clean β-Ga$_{2}$O$_{3}$(010) surface, surface Ga atom (bonded to 3 O, and to N of the adsorbate; 0.2 Å below the adsorbate-free surface's top heavy atom; one of 3 alike) beside intact adsorbed Hf(NMe2)4, 0.73 nm⁻² coverage / r2SCAN+rVV10 (remark: the surface is metastable, as it has a lower form; partly dissociated, with a bond stretched by over 18%; a bond of the surface opens) / shortest bond length Ga-O: 1.79 Å / longest bond length Ga-O: 1.94 Å / bond length Ga-N (to the adsorbate): 1.96 Å
InGaZnO$_{4}$ (amorphous, 6.9 surface OH per nm²), surface Ga atom (bonded to 3 O, and to O of the adsorbate; 0.9 Å below the adsorbate-free surface's top heavy atom) beside the adsorbed product of the step O-H* + O-AlMe(OiPr)* → (O)2Al(OiPr)* + CH4 (earlier: AlMe2(OiPr) monomer binds at O-H and loses Me as CH4), 0.86 nm⁻² coverage / r2SCAN+rVV10 (remark: one small patch, and a learned potential made the glass; the surface is metastable, as it has a lower form; the product may have lower forms) / shortest bond length Ga-O: 1.77 Å / longest bond length Ga-O: 1.88 Å / bond length Ga-O (to the adsorbate): 2.00 Å